Computed values

formula; symmetry; system; method; remark; result
RhSi; Pnma; Fe migration by the vacancy mechanism, on Rh's site, paired with a vacancy of Rh, axes b < a < c; RPBE on r2SCAN geometries; -; magnetic moment of Fe at the transition state 1.38 μ_B
4H-SiC; -; Cd on the Si site, 4H polytype, charge +1, spin 3/2, on the hexagonal site of Si, about C3v symmetry, nucleus: Si with 4 C at 1.86 to 1.88 Å, 1.86 Å from the atom with the most spin, mean of 3 alike, the higher in isotropic coupling's size of 2 such; r2SCAN on HSE06 geometries; the isotropic part lacks core polarization; "isotropic hyperfine constant a(²⁹Si) 6.77 MHz; anisotropic ²⁹Si hyperfine constant b (A∥ = a + 2b) -0.34 MHz"
WC; P-6m2, no. 187; substrate-free layer, 0.71 nm thick, parallel to the (0001) plane, 5 atomic layers, both faces W-terminated, with 6.8 N atoms/nm² adsorbed in an ordered layer on the top face; PBEsol on rescaled r2SCAN geometries; not checked against measurements; E_ads per N atom (vs. ½ N2, negative = exothermic, ZPE excluded) -2.07 eV
clean (010)-oriented NiSi surface (Pnma convention, b shorter than a and c); -; "surface Ni atom (bonded to 4 Si, and to O of the adsorbate; 0.2 Å above the adsorbate-free surface's top heavy atom) beside intact adsorbed Ti(OiPr)4, coverage 0.44 per nm²"; r2SCAN ΔSCF on r2SCAN+rVV10 geometries; "its lab check passed, but had no case like this; the thin slab distorts; the surface is metastable, as it has a lower form; partly dissociated, with a bond stretched by over 18%"; "Ni 2p3/2 binding energy shift relative to the substrate peak -0.75 eV; Ni 2p3/2 initial-state shift vs. the substrate line -0.70 eV; relaxation contribution to the Ni 2p3/2 chemical shift with respect to the substrate peak -0.05 eV"
wurtzite GaN; -; Li on the Ga site next to Mn on the Ga site, charge -1, Cs symmetry, local vibrational mode: the 2nd highest of 7, in a phonon gap; HSE06 at r2SCAN's lattice; its lab check passed, but had no case like this; harmonic frequency 510 1/cm
In-Ga-Zn oxide (amorphous, 4:1:1 metal atomic ratio); -; "In atom (bonded to 6 O; 3.61 Å from the defect) at interstitial H (charge -1; as H on metal; nearest metals Ga at 1.6 Å, In at 2.8 Å, In at 3.1 Å, In at 3.3 Å and Ga at 3.3 Å)"; r²SCAN; "not checked against measurements; a learned potential made the glass; usually not the lowest form at this charge; without the cell's charged background, about 0.2 eV higher per unit of positive charge; with the core hole its sign may differ"; "initial-state indium 1s core-electron binding energy minus its mean value in the film without defects -0.33 eV; initial-state In 1s core-level shift (CLS) from the same atom's binding energy in the pristine structure -0.01 eV"
wurtzite AlN; -; B on the Al site next to C on the N site, charge 0, spin 1/2, about C1 symmetry, nucleus: Al with 3 N at 1.87 to 1.88 Å and 1 C at 2.10 Å, 2.1 Å from the atom with the most spin; HSE; the isotropic part lacks core polarization; "isotropic component of the aluminum-27 hyperfine interaction 65.2 MHz; ²⁷Al anisotropic hyperfine constant b (A∥ = a + 2b) 17.4 MHz"
cleavage of the Ge-H bond of GeH(SiH3)2-H (a cluster model of SiGe) by HF with H3O⁺ in aqueous solution; -; 3 further explicit waters, etchant at 1 mol/L, its parts already together, direct path with no adduct; ωB97M-V/C-PCM//B3LYP-D4; "this method missed its lab check; the change with temperature is unreliable; ωB97M-V's barriers for Ge and SiGe are far above those from measured etch rates"; log10 of the Eyring rate constant per bond (s⁻¹) at 80 °C and 1 M preassociated etchant -9.8